Computed values

Crystal & Space group & Case & Method & Remark & Result \\
\hline
a-InGaZnO4 model prepared by cooling at 270 K/ps & - & O atom (bonded to 2 In, 1 Ga and 1 Zn; 2.70 Å from the defect) at interstitial H (charge -1; as H on metal; nearest metals Zn at 1.7 Å, In at 1.8 Å, Ga at 3.0 Å, Zn at 3.0 Å and Ga at 3.5 Å) & HSE06 on r²SCAN geometries & such values missed their lab check; a learned potential made the glass; usually not the lowest form at this charge & ¹⁷O quadrupolar coupling constant C_Q -3.28 MHz \\
N-doped amorphous Ga-Zn-O (one N_O, Ga:Zn = 1:1) & - & charge 0, with N bonded to Ga at 1.92 Å, Zn at 1.92 Å, Zn at 1.97 Å, Zn at 2.04 Å & DFT (r2SCAN) & a learned potential made the glass & net charge on that N (Bader partitioning) -1.26 e \\
a-HfO2/a-InGaZnO4 stack & - & Hf atom (bonded to 7 O at 2.08 to 2.33 Å; 5.7 Å into the amorphous HfO2 from the interface) in a stack & HSE06 ΔSCF & atoms' shifts narrowly missed their lab check; one small model of the interface; the frozen core made Hf's shifts 21% too large in test molecules & Hf 4f BE shift (reference: mean peak position inside the amorphous HfO2 film) 0.18 eV \\
amorphous HfO2 surface with an OH density of 6.7 nm⁻² & - & (cyclopentadienyl)tris(dimethylamido)hafnium adsorbed on a full inhibitor layer of 1,3-dimethylimidazol-2-ylidene (bound by IMe + H* → C5H9N2*; 0.8 per nm²), A = 1.19 nm² per cell & transition-state theory on rev-vdW-DF2//r²SCAN+rVV10 & not checked against measurements; it binds more strongly between the inhibitors; one patch of a glass that a learned potential made; with estimated vibrations & log10 of the rate coefficient for molecular desorption in s⁻¹ at 150 °C 12.4 \\
α-Al2O3 & - & complex formed by a vacancy on the O sublattice and a N dopant on an O site (V_O–N_O), charge +2, spin 1/2, about C1 symmetry, nucleus: Al with 5 O at 1.86 to 1.97 Å and 1 N at 2.00 Å, 2.0 Å from the atom with the most spin & DD-PBE0 on HSE06 geometries & the isotropic part lacks core polarization & ²⁷Al Fermi contact coupling A_iso -10.3 MHz; b(²⁷Al) = (A∥ − A_iso)/2 2.34 MHz \\
Si-terminated tetragonal WSi2(112) surface with one Si atom at 2.5 Å depth replaced by Ga & - & - & r²SCAN+rVV10 on rescaled rev-vdW-DF2 geometries & the same calculation in rev-vdW-DF2 missed its lab check on pure metals & ΔE for host + GaH3(g) → host with Ga in place of one Si + 3/2 H2(g) + Si(s) -0.89 eV; energy change on moving the impurity to this site from an equivalent site 4.4 Å below the surface 0.07 eV \\
anatase TiO2 & - & (101) film at +0.5% biaxial strain, space group C2/m, the ideal anatase cell's axes & DFT-LDA & the same calculation in r2SCAN+rVV10 missed its lab check; r2SCAN+rVV10 missed a lab check of how strain shifts anatase's soft mode & a-axis soft-mode frequency 248 1/cm; soft-mode frequency along the b axis 230 1/cm; frequency of the soft mode polarized along c 343 1/cm; relative contribution of the soft mode to the lattice dielectric constant along a 0.74; soft-mode fraction of the ionic dielectric tensor component ε_ion,bb 0.80; fractional soft-mode contribution to ε_ion along c 1 \\
α-quartz SiO2 & - & Ga dopant on a Si site (Ga_Si), charge +1, spin 1, about C1 symmetry, nucleus: O with 1 Si at 1.69 Å and 1 Ga at 1.93 Å, with the most spin, mean of 2 alike & DD-PBE0 on HSE06 geometries & HSE06, which gave the structure, may spread the hole too far & Fermi contact hyperfine coupling a_iso of ¹⁷O -32.7 MHz; anisotropic ¹⁷O hyperfine coupling constant b (A∥ = a + 2b) -67.1 MHz; eQV_zz/h at the ¹⁷O nucleus -14.4 MHz; Voronoi atomic spin population ρ 0.895 electrons \\
a 4-layer stack of WSe2 in AbA BaB AcA CaC stacking & - & sites lettered from the bottom, anions in capitals & DFT-LDA & not checked against measurements & separation of the closest atomic planes of layers 1 and 2 (numbered bottom to top) 3.067 Å; separation of the closest atomic planes of layers 2 and 3 (numbered bottom to top) 3.091 Å; separation of the closest atomic planes of layers 3 and 4 (numbered bottom to top) 3.066 Å \\
SiN(CH3)2 adsorbed on Si-terminated ZrSi2(021) (axes c < a < b) & - & - & rev-vdW-DF2 & - & shortest bond between an Si atom of the adsorbate and an Si atom of the surface 2.42 Å; d(Si_ads–Zr_surf), shortest 2.96 Å; internal C-N bond length of the adsorbate 1.45 Å; internal N-Si bond length of the adsorbate 1.72 Å \\
wurtzite AlN alloyed with Sc at 16.7% of the cation sites & - & (0001) growth plane, +1% biaxial strain, disorder represented by a single quasi-random Al40Sc8N48 supercell & DFT (PBEsol) & the same calculation in r2SCAN+rVV10 missed its lab check & high-frequency dielectric constant perpendicular to the c axis 5.01; optical dielectric constant along the c-axis 5.28 \\
B ingress at the Si-terminated (10-12) face of TaSi2 & - & from the most stable adsorbed state of B to its most stable absorbed state at depth ≤ 2.15 Å, at 1.0 atoms/nm² & BEEF-vdW on rescaled rev-vdW-DF2 geometries & not checked against measurements & energy barrier for the entire pathway, neglecting zero-point vibrational energy 1.31 eV \\
zinc-blende ZnSe & - & Al interstitial (Al_i), best-case growth conditions for incorporation, μ_Al = -0.07 eV with the elemental standard state as zero & r²SCAN with HSE06 band edges & a lower state may be missing; not checked against measurements & defect formation energy at the valence band maximum (q = +2) -0.04 eV \\
non-crystalline In-Hf-Zn oxide with In, Hf and Zn in a 3:1:2 molar ratio & - & - & DD-RSH-CAM (Thomas-Fermi range) & a learned potential made the glass; not checked against measurements; this method's gaps are too wide, to judge by measurements on In-Ga-Zn oxides; larger cells give narrower gaps & theoretical electronic band gap, tail states included 3.97 eV \\
4H-SiC & P6_3mc, hexagonal & complex formed by a N interstitial and a N dopant on a C site (N_i–N_C), 4H polytype, charge state 0, point group Cs & RPBE at r²SCAN's lattice & - & bond length r(N–N) in the defect center 1.409 Å \\
Si–N bond-breaking reaction between HF2⁻ and a cluster mimicking silicon nitride (Si(NH2)3-NHSiF3) under aqueous conditions & - & associative attack at 1 molar etchant, with 3 more water molecules included explicitly & PBE0-D3(BJ)/SMD//B3LYP-D4 & this method missed its lab check; the change with temperature is unreliable; probably overstates the barrier, as another protonated group would leave first; ωB97M-V's Si-N barriers are far below those from measured etch rates & log10(k_Eyring/s⁻¹) per bond at 80 °C with 1 mol/L etchant 2.6 \\